First-principles data

According to HSE, a (11-20) slab of Pb2SSe (P3m1) (10.4 Å film) has an electron affinity of 3.85 eV.
According to LDA, a sheet of BN (Fmm2) (3 layers) has an electron affinity of 2.35 eV. Experimentally, BN (cubic, F-43m) has an electron affinity of -0.3 eV.
According to GGA-PBEsol, a (110) film of SnPtTe4 (about 11 Å thick ({100} on the underlying cubic axes), with Zr for the outermost Pt) has an electron affinity of 4.65 eV.
At the GGA-PBE level, a (11-20) slab of MgZnSSe (P3m1) (8.1 Å film) shows an electron affinity of 3.56 eV.
At the GGA-PBE level, the (11-20) surface of SnSiC2 (P63mc) (8.4 Å film) shows an electron affinity of 4.30 eV.
At the r²SCAN level, a (100) slab of InAl2SbAs2 (Imm2) (6.3 Å film) shows an electron affinity of 4.78 eV.
According to PBE+D3, the (010) surface of Ga2Al3P2As3 (Cm) (5.9 Å film) has an electron affinity of 5.03 eV.
At the rSCAN level, a (010) slab of Sb2SeTe2 (Pm) (14.7 Å film) shows an electron affinity of 4.61 eV.
At the GGA-PBEsol level, a (11-20) slab of indium fluoride (InF3) (R-3c) (10.8 Å film) shows an electron affinity of 6.64 eV.
According to LDA, a nanosheet of antimony(III) telluride (Sb2Te3) (R-3m) (3 layers) has an electron affinity of 4.36 eV.
At the HSE06@PBE level, the (110) surface of ZnCl2 (I-42d) (5.8 Å film) shows an electron affinity of 2.58 eV.
At the LDA level, a nanosheet of alpha-tellurium monoiodide (1 layer) shows an electron affinity of 4.67 eV.